Computed values

We ran r²SCAN+rVV10 on Gd-155 Moessbauer spectrometry of Na₂AgGdBr₆ (C2) and found that its Gd Mössbauer isomer shift with respect to a source in SmPd₃ is 0.52 mm/s, its Gd quadrupole coupling constant is -0.32 mm/s, its main component Vzz of the EFG tensor at Gd is -0.72 ×10²¹ V/m² and its gadolinium electric field gradient (EFG) asymmetry parameter is 0.34.
When Gd-155 Moessbauer spectrometry of Gd₂YN₃ (P-3m1) is calculated with r²SCAN, the Gd Mössbauer isomer shift with respect to a source in SmPd₃ is 0.42 mm/s, the Gd quadrupole coupling constant is -0.32 mm/s, the main component Vzz of the EFG tensor at Gd is -0.73 ×10²¹ V/m² and the gadolinium electric field gradient (EFG) asymmetry parameter is 0.00.
When Gd-155 Moessbauer spectrometry of LiGdTe₂ (R-3m) is calculated with r²SCAN+rVV10, the Gd Mössbauer isomer shift with respect to a source in SmPd₃ is 0.53 mm/s, the Gd quadrupole coupling constant is -0.17 mm/s, the main component Vzz of the EFG tensor at Gd is -0.38 ×10²¹ V/m² and the gadolinium electric field gradient (EFG) asymmetry parameter is 0.17.
When Gd-155 Moessbauer spectrometry of GdCdTiSbO₇ (Imma) is calculated with r²SCAN, the Gd Mössbauer isomer shift with respect to a source in SmPd₃ is 0.59 mm/s, the Gd quadrupole coupling constant is -11.05 mm/s, the main component Vzz of the EFG tensor at Gd is -25.1 ×10²¹ V/m² and the gadolinium electric field gradient (EFG) asymmetry parameter is 0.40.
We ran r²SCAN on the 155Gd Mössbauer spectrum of GdAu2In (Fm-3m) and found that its Gd Mössbauer isomer shift with respect to a source in SmPd₃ is 0.46 mm/s and its Gd quadrupole coupling constant is -0.05 mm/s.
When Gd-155 Moessbauer spectrometry of C₂H₇GdO₈S (P-1) is calculated with r²SCAN+rVV10, the Gd Mössbauer isomer shift with respect to a source in SmPd₃ is 0.62 mm/s, the Gd quadrupole coupling constant is 2.43 mm/s, the main component Vzz of the EFG tensor at Gd is 5.52 ×10²¹ V/m² and the gadolinium electric field gradient (EFG) asymmetry parameter is 0.48.
We ran r²SCAN on Gd-155 Moessbauer spectrometry of Gd₂GeB₂O₈ (Pbcn) and found that its Gd Mössbauer isomer shift with respect to a source in SmPd₃ is 0.56 mm/s, its Gd quadrupole coupling constant is 9.34 mm/s, its main component Vzz of the EFG tensor at Gd is 21.2 ×10²¹ V/m² and its gadolinium electric field gradient (EFG) asymmetry parameter is 0.48.
When Gd-155 Moessbauer spectrometry of GdHBrF (R-3m) is calculated with r²SCAN+rVV10, the Gd Mössbauer isomer shift with respect to a source in SmPd₃ is 0.61 mm/s, the Gd quadrupole coupling constant is 2.70 mm/s, the main component Vzz of the EFG tensor at Gd is 6.13 ×10²¹ V/m² and the gadolinium electric field gradient (EFG) asymmetry parameter is 0.00.